formula  system  method  remark  r2SCAN lattice thermal conductivity κ_lat in the b direction at 300 K from the Boltzmann transport equation with one element's mass altered [W m-1 K-1]  phonon thermal conductivity in the c direction at 300 K from the BTE with r2SCAN force constants and one element assigned a different mass [W m-1 K-1]
high-pressure cubic palladium(II) fluoride  temperature: 300, mass of: Pd, mass: 54.9  Boltzmann equation in r2SCAN, with Pd's mass set to 54.9  without scattering by spins  10.61  10.61